| Compound | System | Theory | Remark | Passivation reaction energy (negative if exothermic) exchanging atoms with H2 molecules and O2 molecules (Fermi level at mid-gap of 4H-SiC) [eV] | Passivation reaction energy (negative if exothermic) from H2O (Fermi level at mid-gap of 4H-SiC) [eV] |
|---|---|---|---|---|---|
| regular C-C bond with added H and OH near the interface of SiO2 on the polar faces of 4H-SiC (model 4) | 1.1 Å inside 4H-SiC from interface 1, SiO$_2$/4H-SiC on the (0001) Si face | HSE | one site in one model; a lower structure may be missing; not checked against measurements | -0.33 | 2.29 |